r²SCAN+U and HSE06 gives Ni<sub>2</sub>(O<sub>3</sub>)(SO<sub>4</sub>) (Pmn2<sub>1</sub>) (remark: signs depend on the cell's orientation) a piezoelectric coefficient d<sub>15</sub> of -40.7 pC/N, a piezoelectric coefficient d<sub>24</sub> of -6.8 pC/N, a piezoelectric coefficient d<sub>31</sub> of -2.1 pC/N, a piezoelectric coefficient d<sub>32</sub> of 3.2 pC/N and a piezoelectric coefficient d<sub>33</sub> of -3.2 pC/N. r²SCAN predicts that InTaO<sub>3</sub> (C2/m) has a Ta–O nearest-neighbor distance of 1.86 Å and an In–O nearest-neighbor distance of 2.25 Å.